DFT-r2SCAN gives S substituting for Co at the Σ5 (310)[001] symmetric tilt grain boundary in fluorite CoSi2 (1.12 solute atoms per nm²) (remark: not checked against measurements; a lower structure may exist; a lower, rearranged form isn't counted) a segregation energy from the same sort of site in bulk CoSi2 (negative if bound) (most stable site) of -0.38 eV.